* L10 VIr in P4/mmm, neutral Ir vacancy, under +0.75% of biaxial strain in the (001) plane, 32-atom cell, Ir-rich: MACE-MPA-0 (machine-learned potential) formation energy E_f 3.1 eV
* C2Hf3N2Zr in Pmm2, No. 25, neutral vacancy on the hafnium sublattice (site 3 of 3), 32-atom cell, from the pure elements: vdW-DF-cx (remark: doubtful: it includes the strain energy of another functional's geometry) formation energy E_f 5.4 eV
* delta-AuSn, neutral vacancy on the gold sublattice, 32-atom cell, Au-rich: PBEsol formation energy E_f 0.6 eV
* MgO3Zn2 in P31m, No. 157, neutral vacancy on the zinc sublattice (site 2 of 2), 36-atom cell, from the pure elements: revPBE (remark: doubtful: it includes the strain energy of another functional's geometry) formation energy E_f 5.6 eV
* NbS3TeW in P3m1, No. 156, neutral vacancy on the sulfur sublattice (site 2 of 3), 24-atom cell, from the pure elements: PET-MAD-S 1.6 (machine-learned potential) (remark: doubtful: it includes the strain energy of another functional's geometry) formation energy E_f 3.8 eV
* CaO6Zn5 in P3m1, No. 156, neutral vacancy on the zinc sublattice (site 3 of 5), 36-atom cell, from the pure elements: PBEsol+D3(BJ) (remark: doubtful: it includes the strain energy of another functional's geometry) formation energy E_f 6.4 eV
* CIn2S in P3m1, No. 156, neutral vacancy on the sulfur sublattice, 36-atom cell, from the pure elements: MACE-MPA-0 (machine-learned potential) formation energy E_f 1.6 eV
* NaHS in P21/m, neutral H interstitial, 36-atom cell, from the pure elements: WC (remark: doubtful: it includes the strain energy of another functional's geometry) formation energy E_f 1.7 eV
* Ge3SiSn2 in P3m1, No. 156, neutral vacancy on the tin sublattice (site 2 of 4), 36-atom cell, from the pure elements: AM05 (remark: doubtful: it includes the strain energy of another functional's geometry) formation energy E_f 1.1 eV
* C2HfZr in R-3m, No. 166, neutral hafnium self-interstitial, 28-atom cell, from the pure elements: PBE formation energy E_f 10.1 eV
* H2Al2SO3, neutral O vacancy (site 3 of 3) in a sheet, 32-atom cell, from the pure elements: MACE-MPA-0 (machine-learned potential) formation energy E_f 4.4 eV
* calcite CaCO3 in R-3c, neutral Li interstitial, 40-atom cell, from the pure elements: PBEsol formation energy E_f 1.1 eV
* B1 HfN, neutral vacancy on the nitrogen sublattice, 32-atom cell, Hf-rich: rVV10 (remark: doubtful: it includes the strain energy of another functional's geometry) formation energy E_f -0.4 eV
* PtSe4Ti in P-3m1, No. 164, neutral vacancy on the titanium sublattice, 36-atom cell, from the pure elements: PBE+D3(BJ) formation energy E_f 5.4 eV
* theta-Al2O3, neutral vacancy on the aluminum sublattice (4-fold site), 30-atom cell, O-rich: PBEsol formation energy E_f 4.6 eV
* YSc2AlN4 in P2/m, neutral Sc vacancy (site 2 of 2), 32-atom cell, from the pure elements: PBEsol (remark: doubtful: the cell's symmetry or starting geometry may have kept it from a lower structure) formation energy E_f 7.9 eV